With TASK, we obtain for Fe₄LaBaO₇ in I4̄ a largest spin moment on one atom of 3.803 μB.